DFT results

| formula | space group | case | method | remark | ²⁷Al principal hyperfine constant Aii (smallest in magnitude) [MHz] | aluminum-27 A-tensor principal value ranked second by magnitude [MHz] | largest-magnitude principal component of A(²⁷Al) [MHz] |
|---|---|---|---|---|---|---|---|
| 2H-aluminum nitride | - | sulfur-zirconium pair (S(N)–Zr(Al)), charge -1, spin 1/2, about C1 symmetry, nucleus: Al with 4 N at 1.86 to 1.96 Å, 2.68 Å from the atom with the most spin | HSE06 | the ground state is unsure; the isotropic part lacks core polarization | -1.20 | -8.50 | -9.39 |
| θ-Al2O3 | C2/m | Ga on Al's site next to Si on Al's site, charge 0, spin 1/2, on the Al site with 4 O at a mean 1.77 Å and the Al site with 4 O at a mean 1.77 Å, about C1 symmetry, nucleus: Al with 6 O at 1.80 to 2.02 Å, 3.28 Å from the atom with the most spin | HSE06 | this charge is never the stable one; the isotropic part lacks core polarization | 67.5 | 67.5 | 78.3 |